Simulation summary

LC-ωPBE predicts that a near-interface Si dangling-bond defect backed by one Si and two O in SiO2 on Si(110) (1.4 Å into the amorphous SiO2 from interface 1, total charge 0, reaction: Si• + H2O → Si-OH + H) (remark: one path at one site in one model; the released atom ends up bonded, not free; an end point may not be fully relaxed; the path dips below its start; not checked against measurements) has an IS energy referenced to the separated reactants, neutral dangling bond and gas-phase H2O of -0.06 eV.
RPBE predicts that a Si dangling bond (backed by two C and one N) near the interface of nitrided SiO2 on 4H-SiC(11-20) (0.6 Å into the 4H-SiC from interface 1, total charge 0, reaction: Si• + H2O → Si-OH + H) (remark: one path at one site in one model; an end point may not be fully relaxed; not checked against measurements) has an IS energy referenced to the separated reactants, neutral dangling bond and gas-phase H2O of 0.62 eV.